Computed values

## gaseous RuBr2⁺, quartet, cation of: ruthenium dibromide
ωB97M-V//ωB97X-D3(BJ) results
remark: a ground state's spin is unsure
electronic energy difference (sextet minus quartet): 0.16 eV

## melt-quenched amorphous InGaZnO4 (quench rate 270 K/ps), Zn atom (neighbours O at 1.87, 1.90, 1.96 and 2.12 Å; H at 1.79 Å; nearest metal In at 3.06 Å; 1.79 Å from the defect) at interstitial H (charge 0; as H on metal; nearest metals Zn at 1.8 Å, In at 2.1 Å, In at 2.7 Å, Ga at 3.2 Å and In at 3.5 Å)
HSE06 on r2SCAN geometries results
remark: a learned potential made the glass; the structure isn't a minimum in HSE06; the isotropic part lacks core polarization; this form is never the stable one in HSE06
a_iso(⁶⁷Zn): -63.3 MHz
⁶⁷Zn hyperfine principal value (smallest in magnitude): -49.1 MHz
⁶⁷Zn hyperfine principal value (intermediate in magnitude): -60.4 MHz
largest-magnitude principal value of the ⁶⁷Zn hyperfine tensor: -80.3 MHz

## vapor-phase conversion of Al(CH3)2Cl and Si2H6 into AlH(CH3)Cl and CH3SiH2SiH3 by exchange of ligands
transition-state theory with Eckart tunneling on r2SCAN-D4//ωB97X-D3(BJ) results
remark: not checked against measurements
log₁₀[k∞(100 °C)/(cm³ molec⁻¹ s⁻¹)]: -27.5
log₁₀[k∞(200 °C)/(cm³ molec⁻¹ s⁻¹)]: -24.9
log₁₀[k∞(300 °C)/(cm³ molec⁻¹ s⁻¹)]: -23.2
log₁₀[k∞(400 °C)/(cm³ molec⁻¹ s⁻¹)]: -21.9

## ruthenium metal (space group P63/mmc), Ga_Ru at the unstable stacking fault along the 1/3[-12-10] slip path on (10-10)
DFT (r2SCAN) results
remark: not checked against measurements
ΔE_seg (site adjacent to the fault plane, nearest position, negative = segregation favored): -0.386 eV
ΔE_seg (most favorable site near the fault, negative = segregation favored): -0.627 eV

## short-circuited RuAl/KNbO3/RuAl (001) heterostructure with Ru-terminated RuAl and with KNbO3 in the tetragonal P4mm phase, 17 cation planes thick, ending in NbO2, CsCl-type RuAl strained to fit the film, abrupt single-domain model
r2SCAN+rVV10 results
remark: not checked against measurements; the electrode is strained by up to 5.8%; carriers spilled into the film in r2SCAN+rVV10, so barriers and fields reflect a pinned band edge, not the interface
thickness-direction zero-field polarization of the structure midway through the film: 27.2 μC cm⁻²

## reaction Mo(CH2CHCH2)Cp(CO)2* → Mo(cyclo[CCHCHCHCH])(CH2CHCH2)(CO)2* + H* on Mo(110)
harmonic transition-state theory on r2SCAN+rVV10//rev-vdW-DF2 results
remark: the same calculation in rev-vdW-DF2 missed its lab check on barriers; it probably has a faster way to split
log10 k_fwd (s⁻¹) at 200 °C: 2.7
log10 k_fwd (s⁻¹) at 300 °C: 4.4
log10 k_fwd (s⁻¹) at 400 °C: 5.7
300 °C reverse rate constant per site at unit coverages, log10(k/s⁻¹): -3.9
log10 of the fraction of gas-phase collisions with the surface that lead to reaction at 300 °C: 0.0

## aqueous species GaCl2(H2O)4⁺, octahedral, singlet
B3LYP-D4/C-PCM with no outer waters results
bond distance between Ga and Cl: 2.271 Å
Ga–O distance to the aqua ligand: 2.074 Å

## Si dangling bond (Ge, O, Si back bonds) near the interface in HfO2/SiO2/Si0.75Ge0.25(001) strained to match Si, 0.6 Å into the Si0.75Ge0.25 from interface 1, the upper (001) face of Si0.75Ge0.25 against SiO2, Fermi level at the VBM of Si0.75Ge0.25, against H2 molecules
HISS results
remark: one site in one model; not checked against measurements
E_f from the H-passivated site, q = +1: 0.99 eV
E_f from the H-passivated site, q = 0: 1.33 eV
E_f from the H-passivated site, q = -1: 2.78 eV

## 4H-silicon carbide (space group P63mc), O(C)–O(C) pair, 4H polytype, charge -1, spin 1/2, on the hexagonal site of C and the hexagonal site of C, about C1 symmetry, nucleus: Si with 1 O at 1.67 Å, 2 C at 1.87 to 1.88 Å and 1 Si at 2.35 Å, 2.92 Å from the atom with the most spin
hybrid DFT (HSE06) results
∫(ρ↑ − ρ↓) dV over the atom's Voronoi cell: 0.054 electrons
net s-electron spin within the atom's projector augmented-wave sphere: 0.004 electrons
spin-up minus spin-down p occupation in the atom's PAW sphere: 0.014 electrons
Nd↑ − Nd↓ in the atom's PAW sphere: 0.004 electrons

## hydroxylated (111) surface of bixbyite In2O3 with a bridging OH density of 3.4 nm⁻², band of the O-H stretch of OH bonded to two In (one mode per cell) at the reacting site before the step O-H* + MoO2Cl2 → O-MoO2Cl* + HCl, 1.8 nm² cell
DFT-PBEsol results
remark: such values missed their lab check in r2SCAN+rVV10
harmonic frequency ω: 3702 cm⁻¹

## one Mo atom on suspended single-layer 1H-WSe2 with two vertically aligned Se vacancies, one per face
RPBE on r2SCAN+rVV10 geometries results
remark: the same calculation in r2SCAN+rVV10 missed its lab check
maximum binding energy over all sites, relative to the free atom (positive = bound): 2.91 eV
ΔETS for atom permeation, referenced to the gas-phase atom: -0.76 eV
relative energy of the deepest site (zero: adatom on pristine sheet): -2.65 eV
energy at the top of the pass-through path measured from the adatom state on the pristine monolayer: -0.51 eV

## gaseous AsH2(SiH3), name: (silyl)arsine
ωB97X-D3(BJ) results
zero-point vibrational energy: 1.116 eV
ω_min (harmonic): 156 cm⁻¹
highest harmonic frequency: 2267 cm⁻¹

## sublimation 1/2 Cu2(C9H19N2O)2(s) → CuC9H19N2O(g) (C9H19N2O has SMILES CCOC(=NC(C)C)[N-]C(C)C), molecular crystal, space group P21/c, 2 formula units per primitive cell
PBE0-D4//rev-vdW-DF2 results
remark: the same calculation in rev-vdW-DF2 missed its lab check on differences between like compounds
magnitude of the static lattice energy (vibrations neglected): 290.5 kJ/mol
molar enthalpy of sublimation at T = 298 K: 283.7 kJ/mol

## CsCl-type NiAl(110) with 6.9 B/nm² at its interface with another CsCl-type NiAl(110), listed from the bottom up, close-packed rows parallel
PBEsol + Landauer transport results
remark: the same calculation in r2SCAN missed its lab check on sharp joins of pure metals; an idealized interface; a lower structure may exist
area-normalized resistance: 0.655 fΩ m²
average reflection probability R: 40.3 %
G/A (Landauer): 0.6155 ×10¹⁵ S/m²

## bare RuAl(110) surface, surface Ru atom (bonded to 6 Al and 4 Ru, and to Si and Br of the adsorbate; 0.2 Å above the adsorbate-free surface's top heavy atom) beside reacted SiBr4 (split into BrSi (on Ru), 2 × Br (on Al and Ru) and Br (on Ru)), coverage 1.00 per nm²
RPBE ΔSCF on r2SCAN+rVV10 geometries results
remark: its lab check passed, but had no case like this; its calibration, in a metal, may not carry over; other products may be lower
Ru 3d5/2 binding energy (referenced to the Fermi level, calibrated to one measured line): 279.09 eV

## bare (111)-oriented copper surface, ordered monolayer of the phosphonic acid C11H23O3P (R-PO(OH)2 → RPO3H* + ½ H2, R = undec-10-enyl), 4.55 molecules per nm², 1 per cell
BEEF-vdW on rev-vdW-DF2 geometries results
remark: not checked against measurements
energy of reaction per attached molecule starting from the unfunctionalised substrate and the gas (negative if downhill): -1.42 eV
work function Φ of the uncoated substrate: 4.98 eV

## H-terminated Ge(001)-(2×1), reaction H* + H* → H2(g) (recombinative desorption; both atoms leave one Ge atom) with both atoms from the first of two neighbouring top atoms that aren't dimerised (GeH-H and GeH-H), 2.56 nm² cell
HSE06-D3(BJ)//r2SCAN+rVV10 results
remark: not checked against measurements; includes a rearrangement after desorption
energy cost of desorbing the gaseous product from the surface: -0.05 eV

## CuCl2(001) facet, reaction Cu(CH3CN)* + 2 Cl* → Cu vacancy + CuCl2(CH3CN)(g) at a top Cu atom (originally bonded to 4 Cl), 1.67 nm² cell
HSE06-D3(BJ)//r2SCAN+rVV10 results
remark: not checked against measurements; a lower magnetic state may exist; a state may be metastable; another spin state is close in energy; includes a change of distant moments; its electronic state is in doubt
E_des(etch product): 2.25 eV

## rutile TiO2 with 7 Ti replaced by Ge in a supercell of 8 formula units, one quasi-random cell, stress-free
DFT (LDA) results
remark: not checked against measurements
energy above the phase-separated mixture of 0.125 rutile TiO2 and 0.875 rutile GeO2: 40.3 meV per formula unit

## reaction Al(C2H5)2(EtCp)* → Al(C2H5)2* + (EtCp)* on Al/Co-terminated CoAl(110)
harmonic transition-state theory on r2SCAN+rVV10//rev-vdW-DF2 results
remark: the same calculation in rev-vdW-DF2 missed its lab check on barriers; the energy of spin polarization is rev-vdW-DF2's; the slab's lower magnetic state isn't used
log10 k_fwd (s⁻¹) at 200 °C: 7.3
log10 k_fwd (s⁻¹) at 300 °C: 8.6
log10 k_fwd (s⁻¹) at 400 °C: 9.5
300 °C reverse rate constant per site at unit coverages, log10(k/s⁻¹): 8.9
log10 of the fraction of gas-phase collisions with the surface that lead to reaction at 300 °C: 0.0

## zirconium monosilicide (space group Cmcm), V(Si)
PBEsol + dilute-defect thermodynamics results
remark: the same calculation in r2SCAN missed its lab check on diffusion in compounds
E_f^eff (300 °C, stoichiometric): 2.44 eV
effective formation energy at 300 °C with 0.2 at.% excess Si: 3.92 eV
effective formation energy at 300 °C with 0.2 at.% excess Zr: 0.00 eV

## a-InGaZnO (In:Ga:Zn = 3:2:1), O atom (bonded to 3 Ga; 2.23 Å from the defect) at an O vacancy holding one H (charge -1; as H on metal; the missing O was bonded to 2 In and 2 Ga; nearest metals Ga at 2.0 Å, In at 2.1 Å, In at 2.2 Å, Ga at 2.2 Å and In at 3.5 Å)
HSE06 on r2SCAN geometries results
remark: such values missed their lab check; a learned potential made the glass; metals trap two of the electrons, and in HSE06 such forms are almost never as stable as charge +1
¹⁷O C_Q: 5.61 MHz

## bare α-Al2O3(0001), reaction AlCl3(TMEDA)* + 3 H* (on O) → Al vacancy holding 3 H + AlCl3(TMEDA)(g) (TMEDA = tetramethylethylenediamine) at a top Al atom (originally bonded to 3 O), 1.37 nm² cell
HSE06-D3(BJ)//r2SCAN+rVV10 results
remark: not checked against measurements; a state may be metastable
E_des(etch product): 2.71 eV

## gaseous GaF3(SMe2)⁺, doublet, in loosely held pieces, cation of: (dimethyl sulfide)trifluorogallium
ωB97X-D3(BJ) results
zero-point vibrational energy: 2.243 eV

## gas-phase reaction BiH2(SMe) → BiH + MeSH
ωB97M-V//PBE0-D3(BJ) results
remark: not checked against measurements; the products need a change of spin
one-step enthalpy of the transition state relative to the reactants at 298 K: 122.1 kJ/mol
Δ‡G (one step, 298 K, 1 bar): 121 kJ/mol
Δ‡G (one step, 500 K, 1 bar): 121 kJ/mol
Δ‡G (one step, 700 K, 1 bar): 121 kJ/mol

## Al-doped tetragonal (P42/nmc) ZrO2 with Al on 6.25% of cation sites and compensating vacancies on 1.56% of O sites, clamped to the polar phase's (111) plane at -1% biaxial strain, in its own lowest orientation, one quasi-random Zr30Al2O63 cell
DFT (LDA) results
remark: the same calculation in r2SCAN+rVV10 missed its lab check; the polar phase is strongly distorted
energy relative to the polar o-phase (Pca2_1) film: -21.0 meV per formula unit

## polar Pca2₁ phase of ZrO2 with 6.25 cat.% Sr and compensating vacancies on 3.12% of O sites, (001) film at -2% biaxial strain, one quasi-random Zr30Sr2O62 cell, single domain, axis 1 the long one and 3 along the polarization as counted from fluorite
DFT-PBEsol results
remark: not checked against measurements
stiffness matrix element C44: 79 GPa
stiffness matrix element C55: 77 GPa
stiffness matrix element C66: 107 GPa

## electron-impact ion-pair formation from gas-phase TaHF4 giving TaHF3⁺ and F⁻
r2SCAN-D4//ωB97X-D3(BJ) results
remark: not checked against measurements
thermochemical threshold Eth(0 K): 10.48 eV

## B-tantalum(V) oxide (space group C2/c), Zn(i)
DD-RSH-CAM results
remark: a lower state may be missing; this method missed its lab check on levels
zero-phonon line energy E_ZPL for capture of a hole by the defect with charge +1: 5.06 eV
relaxation energy for hole capture in charge state +1: 0.69 eV
average phonon energy for hole capture in charge state +1: 90 meV
lower bound on the Huang–Rhys factor S for hole capture in charge state +1: 7.7
classical hole capture barrier from the configuration coordinate diagram (initial charge +1): 6.89 eV
vertical emission energy for radiative hole capture by the +1 state: 4.37 eV

## Rh2Si (space group Pnma), (110) surface plane, outer planes as cut: Rh/Si/Si/Rh at depths of 0.0/0.2/0.4/0.6 Å, axes: 5.5 × 3.9 × 7.4 Å
rev-vdW-DF2 results
remark: not checked against measurements
surface formation energy (at mid-range chemical potentials): 2.35 J/m2
surface formation energy (Si-poor limit): 2.42 J/m2
surface formation energy (Si-rich limit): 2.27 J/m2

## silicon, vanadium interstitial defect, in its lowest form at each charge
hybrid DFT (HSE06) results
hydrostatic strain-induced shift in formation energy for charge state q = +2 at ΔV/V = -1.5%, with EF at the valence band maximum: 81 meV
hydrostatic strain-induced shift in formation energy for charge state q = +2 at ΔV/V = +1.5%, with EF at the valence band maximum: -77 meV
formation energy at -2% (001) biaxial strain relative to the unstrained crystal, charge state +2, Fermi level at the valence band maximum: 327 meV
formation energy at +2% (001) biaxial strain relative to the unstrained crystal, charge state +2, Fermi level at the valence band maximum: 210 meV
ΔEf (q = +2, EF = E_VBM) at -1% strain under uniaxial stress along [110]: 178 meV
ΔEf (q = +2, EF = E_VBM) at +1% strain under uniaxial stress along [110]: 48 meV

## gas-phase dissociative electron capture by Ni(allyl) producing allyl⁻ and a free Ni atom
ωB97M-V//ωB97X-D3(BJ) results
remark: not checked against measurements
thermochemical threshold Eth(0 K): 1.52 eV